First-principles data

formula  space group  system  functional  remark  result
PbSnSSe  Cm, No. 8  neutral S-on-Sn antisite (S_Sn) (site 1 of 2), 36-atom supercell, referenced to the pure elements  SOGGA11  doubtful: it includes the strain energy of another functional's geometry  formation enthalpy 1.88 eV
molybdenum platinum silicide MoPt₂Si₃  Pmc2₁, No. 26  Co incorporated on the Pt sublattice (Co_Pt) (10-fold site), on 1 of 8 sublattice sites  SCAN+rVV10  doubtful: it includes the strain energy of another functional's geometry  energy of substitution 0.81 eV
hP16-WB3  P63/mmc  neutral B vacancy, 48-atom cell  r2SCAN meta-GGA  -  DOS within ~0.4 eV of EF 0.125 states/eV per atom
Zn₂In₃ intermetallic  -  (100)-oriented film, ~11 Å thick, outermost In replaced by Mg  HSE06 hybrid DFT  -  calculated band gap 0.00 eV